Y3IrRhPtZn3 [P3, no. 143], cobalt on the rhodium site, 1 out of 6 by r²SCAN => density of states within about 0.4 eV of the Fermi energy 0.530 states/eV per atom
MgNi3 [P-4m2], Pd substituting for Ni (12-fold site), 11.1% Pd by HSE06 => density of states within about 0.4 eV of the Fermi energy 0.571 states/eV per atom
La2RuPt3As4 [P-4m2, no. 115] by vdW-DF-cx => density of states within about 0.4 eV of the Fermi energy 0.533 states/eV per atom
PdZn8 [I4/mmm], Ag substituting for Zn (next to 2 Pd and 10 Zn), 1 in 24 by TM => density of states within about 0.4 eV of the Fermi energy 0.241 states/eV per atom
Ba5RhAu2 [Pbam], neutral Au vacancy, 32-atom cell by HSE06 => density of states within about 0.4 eV of the Fermi energy 0.588 states/eV per atom
V5W11 [P4/mmm], neutral W vacancy (site 1 of 4), 32-atom cell by r²SCAN => density of states within about 0.4 eV of the Fermi energy 0.639 states/eV per atom
InAl2NAs2 [Cm, no. 8], oxygen on the nitrogen site, 1 out of 6 by PBEsol => density of states within about 0.4 eV of the Fermi energy 0.111 states/eV per atom
MnFeAl2 [Fm-3m, no. 225], neutral aluminum monovacancy, simulation box of 32 atoms by HSE06 => density of states within about 0.4 eV of the Fermi energy 0.291 states/eV per atom, spin polarization P close to the Fermi level -11.59 %, largest atomic spin magnetic moment 3.776 Bohr magnetons
WMoPtAl9 [P312], neutral Al vacancy (site 3 of 4), 36-atom cell by PBEsol => density of states within about 0.4 eV of the Fermi energy 0.471 states/eV per atom
ordered Ba0.5Sr0.5Ge [Pmc2_1, no. 26], potassium on the barium site, 1 out of 8 by r²SCAN => density of states within about 0.4 eV of the Fermi energy 0.326 states/eV per atom
LaRhSn2 [C2/m, no. 12], barium on the lanthanum site (14-fold site), 1 out of 8 by vdW-DF3-opt2 => density of states within about 0.4 eV of the Fermi energy 0.542 states/eV per atom
NbPt [P4/mmm, no. 123], neutral platinum monovacancy, simulation box of 32 atoms by r²SCAN => density of states within about 0.4 eV of the Fermi energy 0.645 states/eV per atom
NbW4S8Se2 [Cm], neutral S vacancy (site 1 of 8), 30-atom cell by HSE06 => density of states within about 0.4 eV of the Fermi energy 0.220 states/eV per atom
CaY3Ni8 [Cm, no. 8], iron on the nickel site (site 3 of 4), 1 out of 24 by r²SCAN => density of states within about 0.4 eV of the Fermi energy 0.705 states/eV per atom, spin polarization P close to the Fermi level -15.21 %, total magnetic moment per cell 3.885 Bohr magnetons, largest atomic spin magnetic moment 2.874 Bohr magnetons
YRuPO [P4/nmm] by r²SCAN => density of states within about 0.4 eV of the Fermi energy 0.261 states/eV per atom
V2SiO5 [I4_1/amd, no. 141], germanium on the silicon site, 1 out of 4 by PBEsol (remark: doubtful: the moment doesn't fit the electron count, so bands are partly filled on this k-mesh) => density of states within about 0.4 eV of the Fermi energy 0.587 states/eV per atom, spin polarization P close to the Fermi level 77.15 %, total magnetic moment per cell 13.8 Bohr magnetons, largest atomic spin magnetic moment 1.429 Bohr magnetons
Au [Im-3m], Cr substituting for Au, 12.5% Cr by PBEsol => density of states within about 0.4 eV of the Fermi energy 0.379 states/eV per atom, spin polarization P close to the Fermi level 38.03 %, total magnetic moment per cell 4.192 Bohr magnetons, largest atomic spin magnetic moment 3.767 Bohr magnetons
Nb2In [I4/mmm, no. 139], neutral indium monovacancy, simulation box of 27 atoms by PBEsol => density of states within about 0.4 eV of the Fermi energy 0.880 states/eV per atom
W2Ir3Zn [P4/mmm, no. 123] by r²SCAN (remark: doubtful) => density of states within about 0.4 eV of the Fermi energy 0.428 states/eV per atom
NiAs-type titanium monoselenide, niobium on the titanium site, 1 out of 18 by TM => density of states within about 0.4 eV of the Fermi energy 0.662 states/eV per atom
SrPd4Si [Pmma, no. 51], neutral native strontium interstitial, simulation box of 24 atoms by r²SCAN => density of states within about 0.4 eV of the Fermi energy 0.385 states/eV per atom
HfTa4Nb2C7 [C2/m], neutral C vacancy (next to 2 Nb and 4 Ta), 28-atom cell by r2SCAN+SOC => density of states within about 0.4 eV of the Fermi energy 0.322 states/eV per atom
La5Ru2Au [Fmmm, no. 69], nickel on the ruthenium site, 1 out of 8 by OFR2 => density of states within about 0.4 eV of the Fermi energy 0.988 states/eV per atom
Ta3Nb8 [C2/m, no. 12], hafnium on the tantalum site (site 1 of 2), 11.1% Hf-doped by r²SCAN => density of states within about 0.4 eV of the Fermi energy 1.348 states/eV per atom